Computed values

PET-OMat corrected by r2SCAN, by heating in classical dynamics predicts that Ru2Ni2La2PbSrO12 (space group R3, rhombohedral) (temperature: 1600) has a T_s (first symmetry-changing transition of the MD-averaged structure, DFT-corrected ML potential) of 550 K.